Relaxed structures from a DFT study of Zn on Ga's site at the Sb core of the 30° Shockley partial in GaSb (F-43m)

They can include metastable forms and reference structures, such as a clean host or a free molecule. Learned potentials proposed many of the starting structures, and made any amorphous part.

The defect in the dipole's cell (Ga287Sb288Zn, charge -1), relaxed in r2SCAN:
576
Lattice="23.1983 -21.2788 1.0439 21.9976 21.2788 -0.9209 0 0 17.3492" pbc="T T T"
Sb 13.516 10.182 -0.388
Ga 31.06 11.097 -0.309
Sb 18.606 6.639 -0.198
Sb 26.128 6.62 -0.163
Ga 21.116 7.512 -0.162
Ga 28.621 7.505 -0.221
Sb 21.087 10.167 -0.176
Sb 28.59 10.151 -0.224
Ga 23.594 11.046 -0.169
Ga 16.043 11.055 -0.249
Sb 16.07 13.719 -0.219
Ga 26.095 14.583 -0.162
Sb 23.706 3.082 -0.078
Ga 18.671 3.985 -0.127
Ga 26.198 3.97 -0.105
Sb 23.592 13.703 -0.131
Ga 18.594 14.595 -0.143
Sb 26.129 17.241 -0.084
Sb 18.661 17.253 -0.055
Ga 21.185 18.151 -0.026
Sb 14.02 -0.48 0.147
Ga 23.823 0.429 0.051
Ga 16.458 0.451 0.057
Ga 14.001 -3.144 0.305
Ga 29.062 -3.094 0.264
Sb 31.691 -7.5 0.433
Sb 34.227 -3.874 0.433
Zn 11.608 -6.855 0.492
Ga 34.209 -6.56 0.535
Sb 11.638 -4.268 0.506
Sb 9.109 -7.568 0.647
Ga 6.623 -3.14 0.772
Ga 36.774 -3.034 0.929
Sb 6.654 -0.457 0.934
Ga 4.22 0.477 1.046
Sb 44.6 -0.46 1.181
Ga 42.125 0.445 1.246
Sb 4.568 3.12 1.306
Sb 36.935 -0.389 1.406
Ga 7.123 3.991 1.376
Sb 7.179 6.653 1.479
Ga 37.318 4.059 1.622
Sb 37.353 6.697 1.656
Ga 9.716 7.503 1.691
Sb 12.36 3.047 1.83
Sb 34.832 3.223 1.825
Ga 32.363 7.58 1.799
Sb 32.347 10.215 1.818
Ga 12.256 11.1 1.753
Ga 14.865 3.977 1.947
Sb 14.811 6.637 1.862
Sb 29.89 6.639 1.937
Sb 17.311 10.177 1.935
Sb 10.365 -0.672 2.001
Ga 29.948 3.985 2.006
Sb 22.373 6.624 2.016
Ga 17.329 7.518 1.956
Ga 24.875 7.504 2.007
Sb 24.841 10.157 1.996
Ga 27.34 11.038 1.951
Ga 19.828 11.053 1.991
Sb 19.84 13.711 2.03
Sb 27.328 13.688 1.991
Ga 22.352 14.594 2.049
Sb 32.519 -0.433 2.131
Sb 19.94 3.09 2.066
Sb 27.463 3.089 2.066
Ga 22.441 3.97 2.077
Sb 22.406 17.252 2.136
Ga 24.916 18.147 2.111
Sb 25.129 -0.454 2.21
Ga 20.091 0.44 2.241
Ga 27.62 0.436 2.168
Ga 22.768 -17.267 2.348
Sb 17.606 -0.454 2.286
Ga 12.732 0.437 2.258
Sb 20.264 -18.167 2.381
Sb 22.833 -14.611 2.429
Ga 25.344 -13.725 2.441
Ga 22.825 -6.642 2.439
Sb 22.766 -3.988 2.369
Ga 17.74 -3.111 2.395
Ga 25.268 -3.106 2.374
Ga 17.846 -13.704 2.494
Sb 17.848 -11.056 2.518
Sb 25.368 -11.066 2.472
Ga 20.346 -10.176 2.473
Ga 27.882 -10.185 2.519
Sb 20.325 -7.523 2.454
Sb 27.876 -7.526 2.492
Ga 15.286 -6.678 2.547
Sb 15.264 -4.017 2.472
Sb 30.351 -3.976 2.477
Ga 32.861 -3.05 2.529
Ga 30.391 -6.636 2.575
Ga 10.36 -3.272 2.58
Sb 32.941 -11.095 2.685
Ga 12.857 -10.189 2.674
Sb 12.814 -7.566 2.662
Sb 35.477 -7.499 2.739
Ga 34.81 0.71 2.661
Ga 7.827 -6.732 2.8
Sb 7.859 -4.082 2.883
Ga 38.01 -6.652 2.982
Ga 8.117 0.454 2.99
Sb 38.066 -3.991 3.071
Ga 40.616 -3.127 3.167
Sb 3.054 -0.462 3.219
Ga 0.582 0.452 3.286
Sb 40.891 -0.473 3.4
Ga 38.425 0.395 3.502
Sb 8.431 3.071 3.531
Sb 38.54 3.085 3.732
Ga 36.115 7.559 3.85
Ga 10.998 3.886 3.922
Sb 10.994 6.577 3.893
Ga 33.627 4.175 3.986
Sb 33.591 6.781 3.979
Ga 13.515 7.502 4.004
Sb 13.516 10.182 3.951
Ga 31.101 11.063 4.013
Sb 18.597 6.629 4.141
Ga 28.637 7.522 4.111
Sb 28.604 10.172 4.108
Ga 16.039 11.062 4.091
Sb 16.059 13.728 4.124
Sb 16.149 3.087 4.159
Sb 31.209 3.095 4.158
Ga 18.663 3.972 4.214
Ga 26.204 3.972 4.23
Sb 26.143 6.626 4.171
Ga 21.109 7.508 4.176
Sb 21.086 10.165 4.161
Ga 23.594 11.048 4.168
Sb 23.602 13.706 4.206
Ga 18.584 14.596 4.202
Ga 26.107 14.591 4.173
Sb 26.165 17.251 4.249
Ga 31.276 0.414 4.31
Sb 23.713 3.087 4.256
Sb 18.642 17.254 4.297
Ga 21.163 18.15 4.319
Sb 21.391 -0.452 4.395
Sb 28.806 -0.453 4.392
Ga 16.288 0.44 4.425
Ga 23.876 0.436 4.372
Sb 24.001 -18.162 4.51
Ga 26.523 -17.262 4.526
Ga 21.504 -3.105 4.529
Sb 13.789 -0.484 4.539
Ga 19.023 -17.271 4.57
Sb 19.083 -14.614 4.642
Sb 26.596 -14.605 4.614
Ga 21.583 -13.724 4.607
Sb 21.598 -11.067 4.637
Ga 24.104 -10.183 4.637
Sb 24.088 -7.527 4.618
Ga 19.075 -6.649 4.629
Ga 26.597 -6.649 4.646
Sb 19.015 -3.995 4.559
Sb 26.541 -3.994 4.566
Ga 14.004 -3.138 4.636
Ga 29.047 -3.098 4.608
Ga 29.119 -13.723 4.681
Sb 29.156 -11.058 4.703
Ga 16.603 -10.181 4.702
Sb 16.587 -7.533 4.688
Sb 14.121 -11.093 4.795
Ga 31.681 -10.176 4.825
Sb 31.697 -7.499 4.769
Ga 11.572 -6.671 4.827
Sb 11.518 -3.994 4.848
Sb 34.246 -3.877 4.767
Ga 34.218 -6.563 4.868
Sb 9.08 -7.569 4.966
Ga 6.682 -3.151 5.092
Ga 36.817 -3.079 5.245
Sb 6.922 -0.481 5.207
Ga 34.9 0.702 5.174
Ga 4.424 0.449 5.336
Sb 44.513 -0.46 5.553
Ga 42.036 0.447 5.634
Sb 4.597 3.109 5.632
Sb 37.184 -0.462 5.688
Ga 7.138 3.982 5.694
Sb 7.191 6.647 5.804
Ga 37.347 4.058 5.919
Sb 37.367 6.692 5.993
Ga 9.723 7.502 6.022
Sb 34.875 3.2 6.075
Ga 12.255 11.101 6.09
Sb 12.319 3.023 6.186
Sb 14.797 6.618 6.205
Ga 32.357 7.581 6.183
Sb 32.342 10.215 6.183
Ga 14.845 3.95 6.292
Ga 29.939 3.989 6.305
Sb 29.883 6.643 6.276
Ga 17.319 7.506 6.294
Ga 24.88 7.504 6.338
Sb 17.307 10.168 6.269
Sb 24.844 10.157 6.331
Ga 19.826 11.046 6.327
Ga 27.345 11.033 6.29
Sb 27.331 13.683 6.329
Sb 32.747 -0.376 6.412
Sb 19.947 3.09 6.401
Sb 27.456 3.09 6.406
Ga 22.446 3.971 6.414
Sb 22.378 6.625 6.35
Sb 19.844 13.704 6.363
Ga 22.355 14.592 6.381
Ga 24.925 18.153 6.435
Ga 20.119 0.44 6.537
Sb 22.415 17.251 6.462
Sb 17.64 -0.459 6.557
Sb 25.095 -0.457 6.577
Ga 27.572 0.437 6.551
Sb 20.249 -18.167 6.724
Ga 22.758 -17.266 6.691
Sb 22.765 -3.99 6.713
Ga 17.751 -3.113 6.717
Ga 25.265 -3.108 6.715
Sb 22.828 -14.61 6.769
Ga 17.857 -13.706 6.827
Ga 25.338 -13.717 6.781
Sb 25.37 -11.059 6.809
Ga 20.353 -10.177 6.814
Sb 20.331 -7.524 6.8
Sb 27.887 -7.515 6.829
Ga 22.829 -6.644 6.783
Sb 15.272 -4.017 6.797
Sb 30.375 -3.955 6.808
Ga 12.568 0.415 6.759
Sb 17.857 -11.058 6.86
Ga 27.886 -10.176 6.859
Ga 15.32 -6.672 6.858
Ga 30.405 -6.62 6.908
Ga 32.89 -3.011 6.851
Sb 32.942 -11.097 7.021
Ga 12.855 -10.223 6.961
Sb 12.837 -7.585 6.958
Sb 35.471 -7.498 7.081
Ga 10.316 -3.269 7.13
Ga 7.83 -6.731 7.163
Ga 38.001 -6.648 7.334
Sb 7.823 -4.089 7.257
Sb 38.045 -3.985 7.439
Ga 40.591 -3.116 7.519
Sb 3.111 -0.454 7.479
Ga 7.942 0.474 7.497
Ga 0.636 0.454 7.563
Sb 10.293 -0.675 7.75
Sb 40.769 -0.453 7.796
Ga 38.283 0.481 7.942
Sb 8.394 3.088 7.886
Sb 38.514 3.138 8.085
Sb 10.983 6.581 8.234
Ga 36.113 7.564 8.181
Ga 10.977 3.894 8.272
Ga 33.643 4.012 8.297
Sb 33.627 6.668 8.305
Ga 13.508 7.502 8.342
Sb 13.515 10.181 8.286
Sb 28.596 10.158 8.45
Ga 16.041 11.054 8.426
Ga 31.082 11.068 8.363
Sb 16.168 3.084 8.495
Sb 31.176 3.123 8.484
Ga 18.67 3.982 8.548
Sb 18.605 6.636 8.477
Sb 26.132 6.625 8.512
Ga 21.116 7.511 8.512
Ga 28.628 7.507 8.454
Sb 21.087 10.167 8.499
Ga 23.596 11.046 8.505
Sb 16.068 13.718 8.456
Sb 23.596 13.703 8.543
Ga 18.592 14.595 8.532
Ga 26.099 14.585 8.512
Ga 31.405 0.481 8.555
Sb 23.708 3.084 8.596
Ga 26.201 3.973 8.569
Sb 26.126 17.241 8.591
Sb 18.66 17.253 8.62
Ga 21.184 18.152 8.648
Sb 21.337 -0.452 8.746
Sb 28.912 -0.444 8.689
Ga 16.458 0.445 8.732
Ga 23.826 0.431 8.726
Sb 24.012 -18.162 8.839
Sb 14.016 -0.488 8.823
Ga 19.02 -17.27 8.916
Ga 26.533 -17.265 8.851
Sb 26.601 -14.607 8.942
Ga 21.582 -13.724 8.947
Sb 19.001 -3.991 8.901
Sb 26.554 -3.984 8.902
Ga 21.493 -3.105 8.867
Ga 29.064 -3.093 8.939
Sb 19.081 -14.613 8.984
Ga 29.127 -13.734 9.011
Sb 21.606 -11.067 8.976
Sb 29.157 -11.066 9.038
Ga 16.595 -10.187 9.038
Ga 24.11 -10.18 8.976
Sb 16.568 -7.535 9.029
Sb 24.1 -7.524 8.955
Ga 19.062 -6.646 8.965
Ga 26.608 -6.641 8.981
Ga 14.037 -3.153 8.978
Sb 14.098 -11.068 9.132
Sb 31.691 -7.5 9.108
Sb 34.227 -3.875 9.108
Ga 31.68 -10.178 9.161
Ga 11.618 -6.835 9.174
Ga 34.209 -6.561 9.21
Sb 11.627 -4.22 9.182
Sb 9.082 -7.58 9.316
Ga 6.617 -3.138 9.446
Ga 36.774 -3.035 9.604
Sb 6.655 -0.457 9.608
Ga 4.22 0.477 9.721
Sb 44.6 -0.46 9.856
Ga 42.124 0.444 9.921
Sb 4.569 3.12 9.98
Sb 36.935 -0.391 10.081
Ga 7.125 3.987 10.05
Sb 7.18 6.65 10.153
Ga 37.32 4.053 10.296
Sb 37.358 6.689 10.331
Ga 9.716 7.502 10.365
Ga 12.255 11.099 10.427
Sb 12.359 3.041 10.505
Sb 34.833 3.222 10.501
Sb 14.81 6.634 10.536
Ga 32.365 7.57 10.475
Sb 32.345 10.208 10.506
Ga 14.864 3.973 10.623
Sb 29.89 6.639 10.614
Ga 17.328 7.516 10.63
Sb 17.31 10.176 10.609
Ga 27.346 11.038 10.629
Sb 10.368 -0.682 10.678
Sb 19.941 3.09 10.741
Sb 27.464 3.09 10.741
Ga 29.949 3.984 10.68
Sb 22.375 6.625 10.69
Ga 24.877 7.506 10.682
Sb 24.845 10.159 10.67
Ga 19.827 11.052 10.665
Sb 19.839 13.711 10.703
Sb 27.337 13.689 10.662
Ga 22.351 14.594 10.721
Sb 32.52 -0.433 10.806
Ga 27.621 0.437 10.842
Ga 22.443 3.971 10.752
Sb 22.405 17.252 10.81
Ga 24.915 18.148 10.788
Sb 25.13 -0.453 10.885
Ga 12.735 0.431 10.938
Ga 20.092 0.44 10.916
Ga 22.768 -17.267 11.023
Sb 22.769 -3.987 11.044
Ga 25.27 -3.105 11.048
Sb 17.607 -0.453 10.963
Sb 20.265 -18.169 11.057
Sb 22.834 -14.612 11.105
Ga 25.344 -13.725 11.116
Sb 25.369 -11.067 11.148
Ga 20.352 -10.177 11.146
Sb 20.333 -7.524 11.129
Ga 22.832 -6.641 11.113
Ga 17.749 -3.108 11.07
Ga 17.85 -13.709 11.168
Sb 17.856 -11.06 11.194
Ga 27.883 -10.185 11.194
Sb 27.877 -7.526 11.168
Ga 15.315 -6.668 11.21
Ga 30.392 -6.636 11.25
Sb 15.269 -4.012 11.16
Sb 30.352 -3.976 11.152
Ga 32.862 -3.05 11.204
Ga 12.856 -10.221 11.336
Ga 10.346 -3.273 11.297
Ga 34.81 0.709 11.336
Sb 32.94 -11.096 11.359
Sb 12.835 -7.58 11.365
Sb 35.476 -7.499 11.414
Ga 7.837 -6.72 11.512
Sb 7.847 -4.075 11.564
Ga 38.009 -6.653 11.657
Sb 38.065 -3.991 11.746
Ga 8.115 0.447 11.669
Ga 40.615 -3.127 11.842
Sb 3.054 -0.461 11.894
Ga 0.582 0.453 11.96
Sb 40.891 -0.473 12.075
Ga 38.424 0.395 12.178
Sb 8.434 3.066 12.205
Sb 38.54 3.085 12.409
Ga 36.116 7.559 12.517
Ga 11 3.885 12.597
Sb 10.994 6.576 12.567
Sb 13.516 10.181 12.625
Ga 33.627 4.177 12.661
Sb 33.591 6.783 12.658
Ga 13.514 7.502 12.678
Ga 31.102 11.064 12.707
Sb 16.149 3.087 12.835
Sb 31.21 3.095 12.833
Sb 18.598 6.629 12.816
Sb 26.143 6.627 12.847
Ga 28.638 7.523 12.789
Sb 21.086 10.165 12.835
Sb 28.604 10.172 12.788
Ga 23.594 11.048 12.842
Ga 16.039 11.062 12.765
Sb 16.059 13.728 12.798
Ga 26.107 14.591 12.847
Sb 23.713 3.087 12.931
Ga 18.663 3.972 12.89
Ga 26.204 3.972 12.905
Ga 21.109 7.508 12.851
Sb 23.602 13.706 12.876
Ga 18.584 14.596 12.876
Sb 26.164 17.251 12.924
Ga 23.876 0.436 13.047
Ga 31.276 0.414 12.985
Sb 18.641 17.254 12.971
Ga 21.162 18.15 12.994
Sb 21.392 -0.451 13.07
Sb 28.806 -0.453 13.067
Ga 16.287 0.44 13.103
Sb 24.001 -18.162 13.186
Ga 19.022 -17.271 13.245
Ga 26.523 -17.262 13.201
Sb 19.015 -3.994 13.237
Sb 26.542 -3.994 13.241
Ga 21.505 -3.104 13.203
Sb 13.788 -0.483 13.22
Sb 19.083 -14.614 13.319
Sb 26.596 -14.605 13.289
Ga 21.583 -13.724 13.282
Sb 21.598 -11.067 13.314
Ga 24.103 -10.183 13.312
Sb 24.088 -7.527 13.294
Ga 19.077 -6.647 13.297
Ga 26.597 -6.649 13.321
Ga 14.005 -3.136 13.328
Ga 29.047 -3.098 13.283
Ga 29.119 -13.723 13.355
Sb 29.156 -11.059 13.377
Ga 16.605 -10.181 13.372
Sb 16.589 -7.533 13.362
Sb 31.697 -7.499 13.444
Sb 34.246 -3.877 13.443
Sb 14.123 -11.092 13.468
Ga 31.681 -10.176 13.5
Ga 11.573 -6.671 13.538
Ga 34.218 -6.562 13.543
Sb 11.521 -3.994 13.545
Sb 9.081 -7.569 13.667
Ga 6.681 -3.151 13.787
Ga 34.899 0.704 13.849
Ga 36.817 -3.078 13.92
Sb 6.92 -0.48 13.887
Ga 4.422 0.449 14.011
Sb 44.513 -0.46 14.228
Ga 42.035 0.448 14.309
Sb 4.597 3.109 14.307
Sb 37.183 -0.46 14.364
Ga 7.139 3.982 14.368
Sb 7.191 6.647 14.477
Ga 37.345 4.065 14.593
Sb 37.363 6.7 14.668
Ga 9.723 7.502 14.696
Sb 34.875 3.202 14.75
Ga 12.255 11.102 14.765
Sb 12.32 3.028 14.861
Sb 14.798 6.621 14.879
Ga 32.356 7.593 14.86
Sb 17.308 10.169 14.943
Sb 32.347 10.226 14.873
Ga 14.845 3.953 14.967
Ga 29.939 3.991 14.979
Sb 22.376 6.624 15.025
Sb 29.884 6.644 14.953
Ga 17.32 7.508 14.968
Ga 24.878 7.503 15.014
Sb 24.841 10.155 15.006
Ga 19.826 11.046 15.001
Ga 27.34 11.033 14.969
Sb 19.845 13.705 15.036
Sb 27.322 13.682 15.002
Sb 32.747 -0.375 15.087
Sb 19.946 3.09 15.076
Sb 27.456 3.09 15.082
Ga 22.446 3.971 15.088
Ga 22.356 14.592 15.054
Sb 22.416 17.25 15.136
Ga 24.926 18.152 15.112
Sb 17.64 -0.458 15.234
Ga 20.118 0.44 15.212
Ga 27.571 0.437 15.225
Sb 25.094 -0.457 15.252
Sb 20.248 -18.165 15.4
Ga 22.757 -17.265 15.366
Sb 22.827 -14.609 15.444
Sb 22.763 -3.99 15.388
Ga 17.743 -3.114 15.394
Ga 25.263 -3.109 15.389
Ga 12.566 0.422 15.44
Ga 17.854 -13.7 15.501
Ga 25.337 -13.716 15.456
Sb 17.85 -11.053 15.537
Sb 25.369 -11.059 15.485
Ga 20.347 -10.175 15.488
Ga 27.885 -10.176 15.534
Sb 20.323 -7.522 15.476
Sb 27.886 -7.515 15.504
Ga 15.296 -6.682 15.521
Ga 22.823 -6.644 15.456
Sb 15.268 -4.02 15.485
Sb 30.375 -3.954 15.483
Ga 32.89 -3.011 15.526
Ga 12.859 -10.192 15.623
Ga 30.405 -6.62 15.583
Sb 32.943 -11.096 15.695
Sb 12.829 -7.57 15.66
Sb 35.471 -7.497 15.756
Ga 10.33 -3.265 15.844
Ga 7.822 -6.743 15.877
Sb 7.833 -4.096 15.938
Ga 38.002 -6.647 16.009
Sb 38.046 -3.984 16.113
Ga 40.591 -3.115 16.194
Sb 3.11 -0.454 16.155
Ga 0.635 0.454 16.237
Ga 7.941 0.481 16.175
Sb 10.289 -0.664 16.427
Sb 40.768 -0.452 16.471
Ga 38.282 0.485 16.617
Sb 8.392 3.094 16.562
Sb 38.511 3.143 16.76
Ga 10.977 3.897 16.946
Sb 10.984 6.584 16.909
Ga 36.109 7.582 16.856
Ga 33.642 4.018 16.972
Sb 33.626 6.673 16.98
Ga 13.509 7.504 17.017
Ga 31.404 0.482 17.229
Sb 16.17 3.09 17.17
Sb 31.176 3.125 17.159
Sb 21.335 -0.454 17.421
Sb 28.911 -0.444 17.364
Sb 24.012 -18.162 17.513
Ga 26.533 -17.264 17.526
Ga 21.488 -3.107 17.542
Ga 19.019 -17.266 17.59
Sb 26.601 -14.607 17.616
Ga 21.579 -13.722 17.622
Sb 24.095 -7.524 17.63
Ga 19.046 -6.648 17.641
Sb 18.996 -3.992 17.575
Sb 26.552 -3.985 17.576
Sb 19.077 -14.608 17.659
Ga 29.127 -13.733 17.685
Sb 21.6 -11.065 17.651
Sb 29.157 -11.066 17.712
Ga 16.581 -10.177 17.713
Ga 24.106 -10.18 17.651
Sb 16.551 -7.526 17.704
Ga 26.604 -6.642 17.656
Sb 14.084 -11.052 17.807
Ga 31.68 -10.178 17.835
